DFT results

According to PET-OMAD-S+D3(BJ) (machine-learned potential), Bi4Te3S3 (Pmn21) has a lowest zone-centre optic mode frequency (negative when imaginary) of 21.95 cm^-1.